Calculated properties

| formula | symmetry | case | theory | remark | isotropic hyperfine parameter a for ²⁷Al [MHz] | b(²⁷Al) = (A_∥ − A_iso)/2 [MHz] |
|---|---|---|---|---|---|---|
| theta-Al2O3 | C2/m | N on O's site, charge +2, spin 1/2, on the O site with 3 Al at a mean 1.83 Å, about C1 symmetry, nucleus: Al with 4 O at 1.72 to 1.85 Å, 2.7 Å from the atom with the most spin | DD-PBE0 on HSE06 geometries | the isotropic part lacks core polarization | -4.22 | 0.97 |
| w-AlN | - | nitrogen self-interstitial neighboring a hydrogen interstitial (Nᵢ–Hᵢ), charge +1, spin 1/2, about C1 symmetry, nucleus: Al with 4 N at 1.84 to 1.93 Å, 2.73 Å from the atom with the most spin | DD-PBE0 on HSE06 geometries | the isotropic part lacks core polarization | 34.8 | 5.85 |